DFT results

When MgPt7 [Fm-3m] is calculated with LAK, the density of electronic states g(E) within roughly 0.4 eV on either side of the Fermi level is 1.031 states/eV per atom.
We ran HSE03 on the (110) surface of Sr2Nb2O7 [C2/m] (16.9 Å film) and found that its theoretical band-gap energy is 5.3 eV. Measurements on bulk Sr2Nb2O7 (phase not stated) find a band gap of 3.9 eV (indirect, with tail to 3.4 eV, photoelectrolysis quantum efficiency).